{"compound": "VCo8", "space_group": "I4/mmm", "method": "r2SCAN", "μ_0M_s [T]": 1.37, "spin polarization of the density of states at the Fermi level [%]": -63}
{"compound": "CuNi2TeO6", "space_group": "No. 1", "method": "r2SCAN+U", "μ_0M_s [T]": 0.11}
{"compound": "C8H20Cl4MoO2", "space_group": "P21/c", "method": "r2SCAN+rVV10", "μ_0M_s [T]": 0.066}
{"compound": "Y3Al", "space_group": "No. 194", "method": "r2SCAN", "μ_0M_s [T]": 0.15, "spin polarization of the density of states at the Fermi level [%]": 33}
{"compound": "FeCo5Ge3", "space_group": "No. 193", "method": "r2SCAN", "μ_0M_s [T]": 0.50, "spin polarization of the density of states at the Fermi level [%]": -36}
{"compound": "BaCaAmSbO6", "space_group": "No. 15", "method": "r2SCAN", "μ_0M_s [T]": 0.47}
{"compound": "Mg2CrF6", "space_group": "No. 136", "method": "r2SCAN+U", "μ_0M_s [T]": 0.45}
{"compound": "K4NaPa3S8", "space_group": "No. 166", "method": "r2SCAN+rVV10", "μ_0M_s [T]": 0.11, "spin polarization of the density of states at the Fermi level [%]": 100}